DFT results

r²SCAN predicts that the (111) face of Ni6In2C (space group Fm-3m) (t_film = 13.0 Å) has a work function of 4.81 eV.